Within GW (G0W0 from r2SCAN), ordered inverse spinel magnesium orthotitanate (start: r²SCAN) is found to have a calculated band gap of 6.15 eV.
Within HSE, La2SiN3 in Cmce is found to have a calculated band gap of 0.00 eV.
Li3AsO4 in Pmn21 was studied in DD-r2SCANH with spin-orbit coupling, where its calculated band gap equals 8.84 eV.
ordered Ga0.875Al0.125Sb in F-43m was studied in G0W0 with spin-orbit coupling, where its calculated band gap equals 0.71 eV.